First-principles data

[r²SCAN+rVV10] Mo(CO)6 on the bare In0.5Ga0.5As(110) surface, coverage 0.69 per nm², intact (remark: the alloy is an ordered stand-in): shortest adsorbate-surface O(ads)···In(surf) contact (non-bonded) = 2.79 angstrom, largest change in d(Mo–C) from the free to the adsorbed molecule = -0.021 angstrom